YNbSe2Te2 [P-6m2], on the lattice of InNbSe2Te2; LDA+SOC; density of states within about 0.2 eV of the Fermi level: 1.110 states/eV per atom
TiNbCSi [No. 160]; vdW-DF2; density of states within about 0.2 eV of the Fermi level: 0.602 states/eV per atom; mean Fermi velocity: 4.151 10⁵ m/s
Fe2MnPd3Ni2 [No. 47]; optB88-vdW (remark: not the ground state); density of states within about 0.2 eV of the Fermi level: 0.908 states/eV per atom; spin polarisation near the Fermi level: -7.89 %; largest spin moment on one atom: 2.831 μB
CaAg4Bi2 [No. 166]; r2SCAN; density of states within about 0.2 eV of the Fermi level: 0.153 states/eV per atom
HfZrNbSe6, sheet, under an in-plane biaxial strain of +0.75%; revPBE (remark: doubtful); density of states within about 0.2 eV of the Fermi level: 0.522 states/eV per atom
CoAgGa2 [Amm2]; PBEsol; density of states within about 0.2 eV of the Fermi level: 0.481 states/eV per atom; mean Fermi velocity: 5.461 10⁵ m/s
GdTaP2Cl2 [No. 166]; PBE (remark: doubtful); density of states within about 0.2 eV of the Fermi level: 0.233 states/eV per atom; spin polarisation near the Fermi level: 33.99 %
W2CoAl5 [P4/mmm], +0.5% uniaxial strain along [100]; PBEsol; density of states within about 0.2 eV of the Fermi level: 0.429 states/eV per atom; spin polarisation near the Fermi level: -54.65 %; largest spin moment on one atom: 1.258 μB; energy relative to the unstrained cell: 0.161 meV/atom; uniaxial stress, positive in tension: 0.724 GPa